Computed values

At the r2SCAN level, Sr2Hf3O8 [C2/m] shows a r2SCAN-calculated ε_inf of 3.53.

According to Boltzmann equation in PET-MAD, on a structure that the potential relaxed and DFT didn't, tetragonal LiIn2PTe2 [I-4m2] (temperature: 300) has an average lattice thermal conductivity at room temperature from the Boltzmann transport equation with a machine-learned potential of 8.47 W/(m K), a largest principal value of the lattice thermal conductivity tensor at room temperature (machine learning interatomic potential, phonon BTE) of 10.83 W/(m K), a MLIP-BTE phonon thermal conductivity at room temperature, minimised over all directions of 3.75 W/(m K), a κL anisotropy (max/min) at room temperature from the phonon BTE with an ML potential of 2.89, an orientation-averaged phonon thermal conductivity at room temperature excluding phonon-isotope scattering (BTE with MLIP force constants) of 8.73 W/(m K) and an average phonon broadening relative to mode frequency at room temperature from the BTE with a machine-learning force field of 1.08 %.